Computed values

compound & symmetry & system & functional & remark & result \\
\hline
NbSn3S8 & P2/m & sheet, 2 layers & mTASK & - & electron work function 5.55 eV \\
TiSn$_{4}$S$_{9}$Se & P1, #1 & neutral S vacancy defect (site 5 of 9), 30 atoms per supercell & optB86b-vdW & - & theoretical HOMO-LUMO energy gap ΔE$_{HL}$ 0.000 eV \\
LiBC$_{4}$N$_{4}$ (LiTCB) & P$\bar{4}$3m, #215 & substitutional Si impurity at the B site, 1 out of 4 & GGA-PBEsol & - & ΔE$_{sub}$ 3.21 eV \\
ordered Mg$_{0.5}$Hg$_{0.25}$Zn$_{0.25}$S(11$\bar{2}$0) & P3m1, #156 & thickness t = 9.9 Å & r²SCAN & - & surface energy σ 0.47 J/m2 \\
YTaIr$_{2}$Sb$_{2}$ & Pmn2$_{1}$, #31 & - & r²SCAN & - & length of lattice vector a 4.490 Å; b-axis lattice constant 9.039 Å; unit cell dimension c 6.354 Å; crystal density 11.56 g/cm3; average nearest-neighbor distance 2.637 Å; minimum interatomic distance 2.500 Å \\
LiBa$_{2}$AgP$_{2}$(11$\bar{2}$0) & P$\bar{6}$m2, #187 & thickness t = 11.1 Å & r2SCAN+D3(BJ)-ATM+SOC & doubtful: it includes the strain energy of another functional's geometry & surface energy σ 0.93 J/m2 \\
Cs$_{2}$GeP$_{2}$ & Ibam, #72 & substitutional Sb impurity at the Ge site, 1 out of 6 & DFT-LDA & doubtful: the moment doesn't fit the electron count, so bands are partly filled on this k-mesh & total spin magnetic moment of the cell 0.774 Bohr magnetons; max. atomic spin moment m$_{s}$ 0.148 Bohr magnetons \\
La6AlSb2 & P-62m & (10-10) surface, 22.0 Å film & HSE12 & - & electron work function 2.73 eV \\
KScSeTe(11$\bar{2}$0) & R3m, #160 & thickness t = 6.1 Å & HSE03 & - & theoretical energy band gap 1.70 eV \\
AlB$_{6}$N$_{7}$ & C2, #5 & substitutional Ga impurity at the B site (site 3 of 3), 1 out of 24 & optB88-vdW & - & theoretical widest gap in the density of states around E$_{F}$ 4.048 eV; theoretical HOMO-LUMO energy gap ΔE$_{HL}$ 4.048 eV \\
Ba$_{2}$MgGa$_{3}$Al$_{4}$ & P$\bar{4}$m2, #115 & neutral Ga vacancy defect (5-fold site), 30 atoms per supercell & r2SCAN+SOC & - & near-Fermi-level density of states (DOS, window half-width ≈ 0.4 eV) 0.334 states/eV per atom \\
HfNiAuAl & P$\bar{3}$m1, #164 & substitutional Sc impurity at the Hf site, 1 out of 8 & r²SCAN & - & length of lattice vector a 4.240 Å; unit cell dimension c 8.346 Å; mean distance between the dopant and the closest atom 2.548 Å; change in cell volume per atom 0.047 % \\